Relaxed structures from a DFT study of an adlayer of CH3O on Si/Ti-terminated Ti5Si3(0001)

They can include metastable forms and reference structures, such as a clean host or a free molecule. Learned potentials proposed many of the starting structures, and made any amorphous part.

A slab (C5H15O5Si36Ti54, net moment 1.2 μB), relaxed in rev-vdW-DF2 with the first 48 atoms held:
115
Lattice="12.894 0 0 -6.447 11.1665 0 0 0 25" pbc="T T F"
Si 6.447 0.807 6
Si 2.525 1.458 6
Si 10.369 1.458 6
Ti 0 1.858 6
Ti 4.838 2.793 6
Ti 8.056 2.793 6
Si 0 4.529 6
Si 3.922 5.18 6
Si 8.972 5.18 6
Ti 6.447 5.58 6
Ti -1.609 6.515 6
Ti 1.609 6.515 6
Si 6.447 8.251 6
Si -2.525 8.902 6
Si 2.525 8.902 6
Ti 0 9.303 6
Ti -4.838 10.237 6
Ti 4.838 10.237 6
Ti 4.298 0 7.276
Ti 8.596 0 7.276
Ti -2.149 3.722 7.276
Ti 2.149 3.722 7.276
Ti -4.298 7.444 7.276
Ti 4.298 7.444 7.276
Ti 1.609 0.929 8.552
Ti 11.285 0.929 8.552
Ti 6.447 1.864 8.552
Si 3.922 2.264 8.552
Si 8.972 2.264 8.552
Si 0 2.915 8.552
Ti 4.838 4.651 8.552
Ti 8.056 4.651 8.552
Ti 0 5.586 8.552
Si -2.525 5.987 8.552
Si 2.525 5.987 8.552
Si 6.447 6.637 8.552
Ti -1.609 8.373 8.552
Ti 1.609 8.373 8.552
Ti 6.447 9.308 8.552
Si -3.922 9.709 8.552
Si 3.922 9.709 8.552
Si 0 10.36 8.552
Ti 4.298 0 9.829
Ti 8.596 0 9.829
Ti -2.149 3.722 9.829
Ti 2.149 3.722 9.829
Ti -4.298 7.444 9.829
Ti 4.298 7.444 9.829
Ti 8.013 2.815 11.034
Ti 6.434 5.545 11.049
Ti -0.012 9.26 11.036
Si 2.554 1.472 11.099
Ti 0 1.817 11.075
Ti 4.853 2.814 11.087
Si -0.005 4.478 11.131
Si 3.879 5.204 11.112
Si 8.99 5.192 11.086
Ti -1.59 6.522 11.085
Ti 1.565 6.521 11.071
Si 6.445 8.197 11.133
Si -2.567 8.921 11.135
Si 2.538 8.908 11.093
Ti -4.873 10.247 11.055
Ti 4.856 10.241 11.094
Si 6.445 0.766 11.207
Si 10.325 1.479 11.211
Ti 4.276 0.012 12.507
Ti 2.151 3.703 12.513
Ti 10.726 3.749 12.507
Ti 8.611 7.408 12.509
Ti 4.259 7.468 12.512
Ti 2.159 11.112 12.497
Si 8.956 2.245 13.446
Ti 1.542 0.884 13.48
Ti 4.899 4.615 13.466
Ti 7.962 4.613 13.455
Ti -0.006 5.64 13.511
Si 6.427 6.754 13.517
Ti -1.523 8.301 13.485
Ti 1.542 8.325 13.492
Ti 6.447 9.417 13.472
Si -3.838 9.643 13.536
Si -0.012 10.365 13.485
Si 3.876 2.236 13.616
Si -0.012 2.965 13.565
Si 2.577 5.937 13.59
Si 3.88 9.689 13.649
Si -2.587 5.939 13.653
Ti 11.288 0.944 13.977
Ti 6.454 1.889 13.954
O 0.014 7.429 14.628
O 6.44 3.9 14.667
O -6.304 11.1 14.68
O 6.626 1.326 15.666
O 10.882 1.375 15.69
C 6.354 4.188 16.077
C 0.015 7.408 16.062
C -6.068 10.933 16.092
H 6.33 5.282 16.216
H -5.141 10.352 16.232
H 9.363 2.598 16.352
H -0.889 6.884 16.418
H 0.916 6.88 16.417
H 0.017 8.443 16.443
H 1.434 11.02 16.374
H 5.442 3.725 16.484
H 5.969 10.407 16.54
H 0.473 0.757 16.562
H 7.228 3.757 16.588
C 6.99 0.438 16.676
C 10.369 2.243 16.653
H 11.025 3.126 16.764
H -0.288 10.904 16.885
H 7.224 0.988 17.606
H 10.289 1.728 17.628

A slab (C5H15O5Si36Ti54, net moment 1.2 μB), relaxed in rev-vdW-DF2 with the first 48 atoms held:
115
Lattice="12.894 0 0 -6.447 11.1665 0 0 0 25" pbc="T T F"
Si 6.447 0.807 6
Si 2.525 1.458 6
Si 10.369 1.458 6
Ti 0 1.858 6
Ti 4.838 2.793 6
Ti 8.056 2.793 6
Si 0 4.529 6
Si 3.922 5.18 6
Si 8.972 5.18 6
Ti 6.447 5.58 6
Ti -1.609 6.515 6
Ti 1.609 6.515 6
Si 6.447 8.251 6
Si -2.525 8.902 6
Si 2.525 8.902 6
Ti 0 9.303 6
Ti -4.838 10.237 6
Ti 4.838 10.237 6
Ti 4.298 0 7.276
Ti 8.596 0 7.276
Ti -2.149 3.722 7.276
Ti 2.149 3.722 7.276
Ti -4.298 7.444 7.276
Ti 4.298 7.444 7.276
Ti 1.609 0.929 8.552
Ti 11.285 0.929 8.552
Ti 6.447 1.864 8.552
Si 3.922 2.264 8.552
Si 8.972 2.264 8.552
Si 0 2.915 8.552
Ti 4.838 4.651 8.552
Ti 8.056 4.651 8.552
Ti 0 5.586 8.552
Si -2.525 5.987 8.552
Si 2.525 5.987 8.552
Si 6.447 6.637 8.552
Ti -1.609 8.373 8.552
Ti 1.609 8.373 8.552
Ti 6.447 9.308 8.552
Si -3.922 9.709 8.552
Si 3.922 9.709 8.552
Si 0 10.36 8.552
Ti 4.298 0 9.829
Ti 8.596 0 9.829
Ti -2.149 3.722 9.829
Ti 2.149 3.722 9.829
Ti -4.298 7.444 9.829
Ti 4.298 7.444 9.829
Ti -0.011 1.817 11.036
Ti 1.567 6.538 11.035
Ti -0.013 9.267 11.05
Si 6.445 0.753 11.133
Si 2.539 1.464 11.096
Si 10.328 1.477 11.134
Ti 4.857 2.796 11.092
Ti 8.022 2.803 11.056
Si 9.002 5.195 11.101
Ti 6.447 5.54 11.075
Ti -1.593 6.537 11.086
Si 6.442 8.201 11.13
Si -2.568 8.926 11.112
Si 2.544 8.915 11.086
Ti -4.881 10.244 11.072
Ti 4.858 10.245 11.084
Si -0.002 4.489 11.206
Si 3.879 5.2 11.209
Ti 4.259 0.02 12.511
Ti 2.159 3.671 12.498
Ti 10.724 3.732 12.506
Ti 8.595 7.428 12.512
Ti 4.278 7.469 12.508
Ti 2.164 11.132 12.509
Ti 1.542 0.879 13.493
Ti 11.372 0.857 13.484
Ti 6.447 1.972 13.472
Si 9.057 2.199 13.538
Si -0.01 2.921 13.484
Ti 7.99 4.606 13.48
Si 2.505 5.968 13.451
Ti -1.547 8.335 13.467
Ti 1.516 8.336 13.454
Ti 6.44 9.362 13.512
Si -0.019 10.476 13.517
Si 3.88 2.243 13.643
Si -2.574 5.959 13.608
Si 6.434 6.686 13.567
Si -3.871 9.659 13.593
Si 3.861 9.661 13.65
Ti 4.84 4.66 13.979
Ti -0.005 5.612 13.952
O -6.433 11.151 14.628
O 6.592 3.655 14.681
O -0.005 7.624 14.667
O 4.412 5.047 15.693
O 0.06 5.05 15.674
C 6.828 3.49 16.093
C -0.07 7.915 16.077
C 6.462 11.123 16.062
H 7.764 2.924 16.234
H -0.085 9.009 16.215
H 0.019 0.989 16.448
H -5.53 10.592 16.415
H 5.558 10.599 16.416
H 5.979 2.948 16.538
H 2.668 5.795 16.491
H -0.98 7.459 16.498
H 0.986 3.47 16.61
H 6.903 4.481 16.565
H 0.808 7.479 16.578
H -0.81 3.486 16.687
C 0.096 4.121 16.709
C 3.758 5.785 16.679
H 4.121 6.83 16.679
H 0.141 4.636 17.687
H 3.944 5.341 17.674

A slab (C5H15O5Si36Ti54, net moment 1.2 μB), relaxed in rev-vdW-DF2 with the first 48 atoms held:
115
Lattice="12.894 0 0 -6.447 11.1665 0 0 0 25" pbc="T T F"
Si 6.447 0.807 6
Si 2.525 1.458 6
Si 10.369 1.458 6
Ti 0 1.858 6
Ti 4.838 2.793 6
Ti 8.056 2.793 6
Si 0 4.529 6
Si 3.922 5.18 6
Si 8.972 5.18 6
Ti 6.447 5.58 6
Ti -1.609 6.515 6
Ti 1.609 6.515 6
Si 6.447 8.251 6
Si -2.525 8.902 6
Si 2.525 8.902 6
Ti 0 9.303 6
Ti -4.838 10.237 6
Ti 4.838 10.237 6
Ti 4.298 0 7.276
Ti 8.596 0 7.276
Ti -2.149 3.722 7.276
Ti 2.149 3.722 7.276
Ti -4.298 7.444 7.276
Ti 4.298 7.444 7.276
Ti 1.609 0.929 8.552
Ti 11.285 0.929 8.552
Ti 6.447 1.864 8.552
Si 3.922 2.264 8.552
Si 8.972 2.264 8.552
Si 0 2.915 8.552
Ti 4.838 4.651 8.552
Ti 8.056 4.651 8.552
Ti 0 5.586 8.552
Si -2.525 5.987 8.552
Si 2.525 5.987 8.552
Si 6.447 6.637 8.552
Ti -1.609 8.373 8.552
Ti 1.609 8.373 8.552
Ti 6.447 9.308 8.552
Si -3.922 9.709 8.552
Si 3.922 9.709 8.552
Si 0 10.36 8.552
Ti 4.298 0 9.829
Ti 8.596 0 9.829
Ti -2.149 3.722 9.829
Ti 2.149 3.722 9.829
Ti -4.298 7.444 9.829
Ti 4.298 7.444 9.829
Ti -0.012 1.818 11.038
Ti 1.57 6.542 11.036
Si 6.443 0.754 11.13
Si 2.538 1.464 11.095
Si 10.328 1.479 11.135
Ti 4.856 2.796 11.089
Ti 8.021 2.804 11.057
Si 9.001 5.194 11.1
Ti 6.447 5.539 11.08
Ti -1.593 6.537 11.086
Si 6.443 8.202 11.129
Si -2.566 8.925 11.11
Si 2.555 8.921 11.101
Ti -0.007 9.269 11.051
Ti -4.879 10.243 11.069
Ti 4.864 10.25 11.076
Si -0.002 4.493 11.201
Si 3.878 5.198 11.206
Ti 4.255 0.022 12.508
Ti 2.154 3.669 12.495
Ti 10.727 3.735 12.508
Ti 8.597 7.427 12.513
Ti 4.29 7.454 12.507
Ti 2.155 11.148 12.508
Ti 1.521 0.869 13.483
Ti 11.366 0.869 13.496
Ti 6.442 1.973 13.471
Si 9.057 2.207 13.542
Si -0.011 2.918 13.494
Ti 7.994 4.609 13.484
Si 2.506 5.967 13.451
Ti -1.549 8.338 13.467
Ti 1.511 8.335 13.457
Ti 6.447 9.353 13.52
Si -0.023 10.477 13.518
Si 3.88 2.245 13.638
Si -2.57 5.961 13.611
Si 6.441 6.683 13.578
Si -3.874 9.662 13.591
Si 3.849 9.655 13.598
Ti 4.841 4.658 13.982
Ti 0.004 5.612 13.953
O 6.418 11.122 14.636
O 6.594 3.654 14.682
O -0.009 7.623 14.669
O 0.133 5.055 15.673
O 4.43 5.074 15.696
H 1.454 0.904 15.792
C 0.532 0.273 15.909
C 6.831 3.486 16.094
C -0.091 7.915 16.078
H 7.763 2.912 16.233
H -0.113 9.009 16.215
H -5.62 10.52 16.436
H -0.184 0.858 16.505
H 5.978 2.953 16.541
H 1.322 3.589 16.493
H 2.799 6.061 16.475
H -1.003 7.454 16.489
H 6.917 4.477 16.565
H 0.783 7.484 16.588
C 0.384 4.14 16.692
C 3.879 5.909 16.667
H 4.376 6.897 16.651
H -0.446 3.412 16.764
H 0.476 4.662 17.663
H 4.001 5.461 17.67

A slab (C6H18O6Si36Ti54, net moment 1.2 μB), relaxed in rev-vdW-DF2 with the first 48 atoms held:
120
Lattice="12.894 0 0 -6.447 11.1665 0 0 0 25" pbc="T T F"
Si 6.447 0.807 6
Si 2.525 1.458 6
Si 10.369 1.458 6
Ti 0 1.858 6
Ti 4.838 2.793 6
Ti 8.056 2.793 6
Si 0 4.529 6
Si 3.922 5.18 6
Si 8.972 5.18 6
Ti 6.447 5.58 6
Ti -1.609 6.515 6
Ti 1.609 6.515 6
Si 6.447 8.251 6
Si -2.525 8.902 6
Si 2.525 8.902 6
Ti 0 9.303 6
Ti -4.838 10.237 6
Ti 4.838 10.237 6
Ti 4.298 0 7.276
Ti 8.596 0 7.276
Ti -2.149 3.722 7.276
Ti 2.149 3.722 7.276
Ti -4.298 7.444 7.276
Ti 4.298 7.444 7.276
Ti 1.609 0.929 8.552
Ti 11.285 0.929 8.552
Ti 6.447 1.864 8.552
Si 3.922 2.264 8.552
Si 8.972 2.264 8.552
Si 0 2.915 8.552
Ti 4.838 4.651 8.552
Ti 8.056 4.651 8.552
Ti 0 5.586 8.552
Si -2.525 5.987 8.552
Si 2.525 5.987 8.552
Si 6.447 6.637 8.552
Ti -1.609 8.373 8.552
Ti 1.609 8.373 8.552
Ti 6.447 9.308 8.552
Si -3.922 9.709 8.552
Si 3.922 9.709 8.552
Si 0 10.36 8.552
Ti 4.298 0 9.829
Ti 8.596 0 9.829
Ti -2.149 3.722 9.829
Ti 2.149 3.722 9.829
Ti -4.298 7.444 9.829
Ti 4.298 7.444 9.829
Ti -0.011 1.812 11.023
Ti 6.444 5.52 11.034
Ti 1.567 6.532 11.036
Ti -0.014 9.26 11.049
Si 6.445 0.745 11.135
Si 2.54 1.462 11.081
Si 10.329 1.475 11.125
Ti 4.858 2.786 11.097
Ti 8.022 2.79 11.056
Si 8.994 5.184 11.086
Ti -1.594 6.53 11.093
Si -2.571 8.923 11.118
Si 2.543 8.913 11.082
Ti -4.878 10.242 11.073
Ti 4.857 10.243 11.091
Si -0.001 4.479 11.222
Si 3.882 5.192 11.196
Si 6.441 8.19 11.217
Ti 4.257 0.015 12.509
Ti 2.177 3.662 12.497
Ti 10.706 3.734 12.502
Ti 8.614 7.396 12.504
Ti 4.248 7.454 12.499
Ti 2.17 11.12 12.508
Si -0.01 2.947 13.435
Si 6.42 6.619 13.444
Ti 1.534 0.866 13.468
Ti 11.379 0.852 13.472
Ti 6.447 1.955 13.476
Si 9.062 2.182 13.54
Ti 7.989 4.586 13.471
Si 2.497 5.955 13.469
Ti -1.551 8.328 13.481
Ti 1.53 8.332 13.463
Si -0.019 10.464 13.512
Si -2.573 5.953 13.636
Si -3.879 9.649 13.563
Si 3.879 9.658 13.641
Si 3.88 2.226 13.655
Ti 4.842 4.637 13.973
Ti -0.021 5.613 13.964
Ti 6.457 9.279 13.971
O 0.017 0.125 14.675
O 6.597 3.645 14.684
O 0.004 7.626 14.671
O 4.401 4.997 15.693
O -0.11 5.06 15.69
O 6.586 8.713 15.685
C 0.041 0.408 16.088
C 6.812 3.426 16.092
C -0.055 7.921 16.08
H 0.068 1.499 16.232
H 7.757 2.874 16.227
H 0.014 9.012 16.219
H -1.35 3.547 16.338
H 5.965 2.85 16.499
H 6.336 6.851 16.527
H -1.008 7.545 16.488
H -5.517 11.104 16.534
H 6.858 4.397 16.606
H 2.558 5.145 16.605
H 3.529 6.652 16.554
H 0.775 7.412 16.592
H 8 7.52 16.588
H 5.587 11.146 16.556
C -0.632 4.294 16.729
C 3.582 5.553 16.678
C 6.926 7.776 16.662
H 0.18 3.766 17.264
H -1.162 4.938 17.456
H 3.988 5.33 17.682
H 6.724 8.184 17.669

A slab (C6H18O6Si36Ti54, net moment 1.2 μB), relaxed in rev-vdW-DF2 with the first 48 atoms held:
120
Lattice="12.894 0 0 -6.447 11.1665 0 0 0 25" pbc="T T F"
Si 6.447 0.807 6
Si 2.525 1.458 6
Si 10.369 1.458 6
Ti 0 1.858 6
Ti 4.838 2.793 6
Ti 8.056 2.793 6
Si 0 4.529 6
Si 3.922 5.18 6
Si 8.972 5.18 6
Ti 6.447 5.58 6
Ti -1.609 6.515 6
Ti 1.609 6.515 6
Si 6.447 8.251 6
Si -2.525 8.902 6
Si 2.525 8.902 6
Ti 0 9.303 6
Ti -4.838 10.237 6
Ti 4.838 10.237 6
Ti 4.298 0 7.276
Ti 8.596 0 7.276
Ti -2.149 3.722 7.276
Ti 2.149 3.722 7.276
Ti -4.298 7.444 7.276
Ti 4.298 7.444 7.276
Ti 1.609 0.929 8.552
Ti 11.285 0.929 8.552
Ti 6.447 1.864 8.552
Si 3.922 2.264 8.552
Si 8.972 2.264 8.552
Si 0 2.915 8.552
Ti 4.838 4.651 8.552
Ti 8.056 4.651 8.552
Ti 0 5.586 8.552
Si -2.525 5.987 8.552
Si 2.525 5.987 8.552
Si 6.447 6.637 8.552
Ti -1.609 8.373 8.552
Ti 1.609 8.373 8.552
Ti 6.447 9.308 8.552
Si -3.922 9.709 8.552
Si 3.922 9.709 8.552
Si 0 10.36 8.552
Ti 4.298 0 9.829
Ti 8.596 0 9.829
Ti -2.149 3.722 9.829
Ti 2.149 3.722 9.829
Ti -4.298 7.444 9.829
Ti 4.298 7.444 9.829
Ti -0.013 1.812 11.023
Ti 6.443 5.518 11.031
Ti 1.565 6.53 11.033
Ti -0.016 9.259 11.047
Si 6.446 0.745 11.137
Si 2.535 1.46 11.077
Si 10.327 1.476 11.126
Ti 4.855 2.785 11.102
Ti 8.019 2.79 11.052
Si 8.991 5.181 11.081
Ti -1.597 6.531 11.098
Si -2.573 8.926 11.123
Si 2.539 8.911 11.076
Ti -4.881 10.242 11.069
Ti 4.855 10.241 11.095
Si -0.001 4.478 11.226
Si 3.88 5.193 11.203
Si 6.444 8.188 11.221
Ti 4.257 0.027 12.51
Ti 2.18 3.653 12.498
Ti 10.704 3.74 12.505
Ti 8.625 7.388 12.504
Ti 4.248 7.464 12.494
Ti 2.174 11.112 12.508
Si -0.014 2.946 13.435
Si 6.425 6.624 13.434
Ti 11.377 0.848 13.466
Ti 1.528 0.867 13.473
Ti 6.448 1.954 13.475
Si 9.06 2.18 13.532
Ti 7.988 4.585 13.473
Si 2.506 5.954 13.452
Ti -1.554 8.332 13.482
Ti 1.526 8.328 13.46
Si -0.019 10.464 13.509
Si -3.876 9.651 13.551
Si 3.881 2.231 13.678
Si -2.566 5.951 13.66
Si 3.881 9.656 13.66
Ti 4.85 4.657 13.973
Ti 0.01 5.612 13.969
Ti 6.47 9.272 13.968
O 0.009 0.117 14.674
O 6.594 3.648 14.683
O 0 7.625 14.671
O 0.194 5.06 15.682
O 4.49 5.163 15.678
O 6.693 8.701 15.679
C -0.065 0.392 16.086
C 6.788 3.406 16.09
C -0.065 7.92 16.08
H -0.177 1.478 16.232
H 7.737 2.863 16.232
H -0.116 9.014 16.213
H 7.286 6.817 16.267
H 1.373 3.514 16.36
H 4.412 7.107 16.364
H 5.942 2.813 16.473
H 2.891 6.172 16.496
H -0.956 7.435 16.509
H 5.523 11.019 16.512
H 0.856 0.036 16.573
H 6.812 4.369 16.622
C 3.992 6.108 16.581
H 0.831 7.519 16.577
C 7.315 7.871 16.611
C 0.601 4.223 16.718
H -4.517 8.156 16.733
H -0.262 3.652 17.109
H 1.027 4.814 17.549
H 4.252 5.819 17.616
H 6.807 7.942 17.589

A slab (C6H18O6Si36Ti54, net moment 1.2 μB), relaxed in rev-vdW-DF2 with the first 48 atoms held:
120
Lattice="12.894 0 0 -6.447 11.1665 0 0 0 25" pbc="T T F"
Si 6.447 0.807 6
Si 2.525 1.458 6
Si 10.369 1.458 6
Ti 0 1.858 6
Ti 4.838 2.793 6
Ti 8.056 2.793 6
Si 0 4.529 6
Si 3.922 5.18 6
Si 8.972 5.18 6
Ti 6.447 5.58 6
Ti -1.609 6.515 6
Ti 1.609 6.515 6
Si 6.447 8.251 6
Si -2.525 8.902 6
Si 2.525 8.902 6
Ti 0 9.303 6
Ti -4.838 10.237 6
Ti 4.838 10.237 6
Ti 4.298 0 7.276
Ti 8.596 0 7.276
Ti -2.149 3.722 7.276
Ti 2.149 3.722 7.276
Ti -4.298 7.444 7.276
Ti 4.298 7.444 7.276
Ti 1.609 0.929 8.552
Ti 11.285 0.929 8.552
Ti 6.447 1.864 8.552
Si 3.922 2.264 8.552
Si 8.972 2.264 8.552
Si 0 2.915 8.552
Ti 4.838 4.651 8.552
Ti 8.056 4.651 8.552
Ti 0 5.586 8.552
Si -2.525 5.987 8.552
Si 2.525 5.987 8.552
Si 6.447 6.637 8.552
Ti -1.609 8.373 8.552
Ti 1.609 8.373 8.552
Ti 6.447 9.308 8.552
Si -3.922 9.709 8.552
Si 3.922 9.709 8.552
Si 0 10.36 8.552
Ti 4.298 0 9.829
Ti 8.596 0 9.829
Ti -2.149 3.722 9.829
Ti 2.149 3.722 9.829
Ti -4.298 7.444 9.829
Ti 4.298 7.444 9.829
Ti 0.003 1.798 11.02
Ti 6.45 5.52 11.02
Ti 0.003 9.242 11.02
Si 2.557 1.464 11.102
Si 10.345 1.458 11.09
Ti 4.868 2.789 11.075
Ti 8.033 2.789 11.086
Si 3.898 5.18 11.09
Si 9.004 5.186 11.103
Ti -1.579 6.511 11.075
Ti 1.586 6.511 11.086
Si -2.549 8.902 11.09
Si 2.557 8.908 11.102
Ti -4.861 10.234 11.086
Ti 4.868 10.233 11.075
Si 6.446 0.738 11.235
Si -0.001 4.46 11.235
Si 6.446 8.182 11.235
Ti 2.195 3.692 12.504
Ti 10.695 3.668 12.503
Ti -4.252 7.414 12.504
Ti 4.248 7.39 12.503
Ti -2.199 11.112 12.503
Ti 2.195 11.137 12.505
Si 0.002 2.929 13.419
Si 6.449 6.651 13.419
Si 0.002 10.373 13.419
Ti 1.543 0.849 13.468
Ti 11.36 0.845 13.468
Ti 4.913 4.567 13.468
Ti 7.99 4.571 13.468
Ti -1.534 8.29 13.468
Ti 1.543 8.293 13.468
Si 3.878 2.191 13.585
Si 9.01 2.192 13.633
Si -2.569 5.913 13.585
Si 2.563 5.914 13.632
Si -3.884 9.636 13.633
Si 3.878 9.635 13.585
Ti 6.428 1.848 13.972
Ti -0.018 5.57 13.972
Ti 6.429 9.292 13.972
O 0.006 0.135 14.666
O 6.453 3.857 14.666
O 0.006 7.579 14.666
O 6.247 1.286 15.684
O -0.2 5.008 15.684
O 6.247 8.73 15.684
C 0.053 0.425 16.077
C 6.499 4.147 16.077
C 0.052 7.869 16.077
H 0.199 1.508 16.213
H 6.646 5.23 16.213
H 0.199 8.952 16.213
H -1.411 3.448 16.267
H 5.037 7.17 16.267
H -1.41 10.893 16.267
H 12 0.11 16.544
H 7.326 3.582 16.533
H 5.552 3.832 16.544
H 0.879 7.304 16.533
H -0.895 7.554 16.544
H -5.567 11.026 16.533
C 5.669 0.527 16.698
C -0.778 4.249 16.698
C 5.669 7.971 16.698
H 6.453 0.07 17.329
H 5.032 1.162 17.341
H 0.006 3.792 17.328
H -1.415 4.885 17.341
H 6.453 7.514 17.329
H 5.031 8.607 17.341

A slab (C6H18O6Si36Ti54, net moment 1.2 μB), relaxed in rev-vdW-DF2 with the first 48 atoms held:
120
Lattice="12.894 0 0 -6.447 11.1665 0 0 0 25" pbc="T T F"
Si 6.447 0.807 6
Si 2.525 1.458 6
Si 10.369 1.458 6
Ti 0 1.858 6
Ti 4.838 2.793 6
Ti 8.056 2.793 6
Si 0 4.529 6
Si 3.922 5.18 6
Si 8.972 5.18 6
Ti 6.447 5.58 6
Ti -1.609 6.515 6
Ti 1.609 6.515 6
Si 6.447 8.251 6
Si -2.525 8.902 6
Si 2.525 8.902 6
Ti 0 9.303 6
Ti -4.838 10.237 6
Ti 4.838 10.237 6
Ti 4.298 0 7.276
Ti 8.596 0 7.276
Ti -2.149 3.722 7.276
Ti 2.149 3.722 7.276
Ti -4.298 7.444 7.276
Ti 4.298 7.444 7.276
Ti 1.609 0.929 8.552
Ti 11.285 0.929 8.552
Ti 6.447 1.864 8.552
Si 3.922 2.264 8.552
Si 8.972 2.264 8.552
Si 0 2.915 8.552
Ti 4.838 4.651 8.552
Ti 8.056 4.651 8.552
Ti 0 5.586 8.552
Si -2.525 5.987 8.552
Si 2.525 5.987 8.552
Si 6.447 6.637 8.552
Ti -1.609 8.373 8.552
Ti 1.609 8.373 8.552
Ti 6.447 9.308 8.552
Si -3.922 9.709 8.552
Si 3.922 9.709 8.552
Si 0 10.36 8.552
Ti 4.298 0 9.829
Ti 8.596 0 9.829
Ti -2.149 3.722 9.829
Ti 2.149 3.722 9.829
Ti -4.298 7.444 9.829
Ti 4.298 7.444 9.829
Ti 0.003 1.798 11.02
Ti 6.45 5.52 11.02
Ti 0.003 9.242 11.02
Si 2.558 1.464 11.104
Si 10.346 1.457 11.089
Ti 4.869 2.789 11.074
Ti 8.033 2.789 11.088
Si 3.899 5.179 11.089
Si 9.005 5.187 11.104
Ti -1.578 6.511 11.073
Ti 1.587 6.511 11.087
Si -2.548 8.901 11.089
Si 2.558 8.909 11.104
Ti -4.86 10.233 11.088
Ti 4.869 10.233 11.073
Si 6.446 0.738 11.235
Si -0.001 4.46 11.235
Si 6.446 8.182 11.235
Ti 2.194 3.695 12.504
Ti 10.693 3.665 12.502
Ti -4.253 7.417 12.504
Ti 4.246 7.387 12.502
Ti -2.201 11.11 12.502
Ti 2.194 11.14 12.504
Si 0.001 2.929 13.419
Si 6.448 6.651 13.419
Si 0.001 10.374 13.419
Ti 1.542 0.849 13.468
Ti 11.36 0.845 13.469
Ti 4.913 4.567 13.469
Ti 7.989 4.571 13.468
Ti -1.535 8.29 13.469
Ti 1.542 8.293 13.468
Si 3.877 2.191 13.58
Si 9.008 2.192 13.638
Si -2.57 5.913 13.58
Si 2.561 5.914 13.637
Si -3.886 9.636 13.638
Si 3.877 9.635 13.579
Ti 6.424 1.848 13.973
Ti -0.023 5.569 13.973
Ti 6.424 9.291 13.973
O 0.005 0.134 14.667
O 6.452 3.857 14.667
O 0.005 7.578 14.667
O 6.219 1.284 15.682
O -0.228 5.005 15.682
O 6.213 8.727 15.681
C 0.068 0.425 16.077
C 6.515 4.148 16.077
C 0.067 7.87 16.077
H 0.224 1.507 16.211
H -1.428 3.42 16.221
H 6.667 5.232 16.211
H 5.014 7.137 16.211
H 0.221 8.953 16.211
H -1.43 10.866 16.221
H 7.346 3.582 16.524
H 0.896 7.301 16.525
H -5.551 11.021 16.525
H 12.018 0.117 16.554
H 5.573 3.837 16.555
H -0.877 7.561 16.554
C 5.587 0.535 16.673
C -0.858 4.255 16.673
C 5.57 7.98 16.667
H 4.878 1.166 17.241
H -1.567 4.885 17.242
H 4.846 8.61 17.217
H 6.333 0.125 17.378
H -0.111 3.846 17.377
H 6.306 7.583 17.388
